Relaxed structures from a DFT study of the gas-phase reaction HfCl4 + Si(OH)3(Si(OH)3) → Hf(Si(OH)3)Cl3 + SiCl(OH)3; second reactant: a molecular model of an oxygen vacancy, surface modeled: silica

They can include metastable forms and fragments. Learned potentials proposed many of the starting structures.

A free molecule (3 Cl, 3 H, 1 Hf, 3 O and 1 Si atoms, singlet), relaxed in ωB97X-D3(BJ):
11
pbc="F F F"
Hf 1.183 0.729 -1.06
Cl 0.182 2.278 -2.52
Cl 2.738 1.621 0.427
Cl 2.341 -0.712 -2.48
O -0.374 -1.198 1.969
H 0.443 -1.025 2.447
Si -0.421 -0.777 0.377
O -1.813 -1.446 -0.169
H -2.315 -1.981 0.456
O -0.607 0.955 0.223
H -1.356 1.556 0.33

The reactants' complex (4 Cl, 6 H, 1 Hf, 6 O and 2 Si atoms, singlet), relaxed in ωB97X-D3(BJ):
19
pbc="F F F"
Hf 1.548 0.469 -1.603
Cl 2.806 2.435 -1.786
Cl 2.236 -0.13 0.694
Cl -0.078 0.882 -3.311
Cl 2.901 -1.076 -2.726
O 0.01 1.599 -0.328
H -0.547 2.206 -0.836
Si -0.716 0.905 1.047
O -2.234 1.499 1.064
H -2.493 2.068 1.796
O 0.008 1.392 2.418
H 0.954 1.215 2.495
Si -0.659 -1.338 0.445
O -2.151 -1.926 0.152
H -2.359 -2.814 0.46
O 0.082 -1.218 -1.085
H -0.464 -1.494 -1.836
O 0.107 -2.415 1.391
H 1.047 -2.261 1.547

An intermediate (4 Cl, 6 H, 1 Hf, 6 O and 2 Si atoms, singlet), relaxed in ωB97X-D3(BJ):
19
pbc="F F F"
Hf -1.662 -0.389 1.226
Cl -1.233 0.241 3.46
Cl -3.815 0.468 0.852
Cl -2.162 -2.695 1.351
Cl 1.775 2.547 -0.535
O 1.454 -2.106 -1.282
H 0.596 -2.418 -1.589
Si 1.459 -0.79 -0.322
O 0.49 -1.161 1.051
H 0.665 -1.983 1.53
O 3.001 -0.58 0.138
H 3.279 0.337 0.256
Si 0.192 1.058 -0.838
O -0.368 1.662 -2.255
H 0.112 2.433 -2.579
O -1.2 -0.206 -0.874
H -1.913 0.027 -1.484
O -0.568 1.469 0.657
H -0.104 2.087 1.236
